r2SCAN on r2SCAN+rVV10 geometries run on (111) surface of iridium with 25% of its fcc hollows occupied by oxygen in a 2×2 superstructure, surface Ir atom (bonded to 9 Ir, and to Cl of the adsorbate; 1.2 Å below the adsorbate-free surface's top heavy atom) beside intact adsorbed HCl, at a coverage of 0.98/nm² (remark: at best metastable, as a reacted form is lower) finished: Bader atomic charge q(Ir) in the electronic ground state = 0.03 e, Bader charge on Ir in the core-hole state, including the charge of the hole = -0.13 e